{"formula": "MoRuAl4", "sg": "Cmmm", "case": "(100) surface, 6.8 Å film", "xc": "vdW-DF-C09", "E_vac − EF [eV]": 4.3}
{"formula": "Ba2CN2I2", "sg": "C2/m", "case": "neutral C-on-I antisite, 28-atom cell", "xc": "PBEsol", "total spin magnetic moment of the cell [μB]": 3, "largest single-site spin moment (m_max) [μB]": 2.302}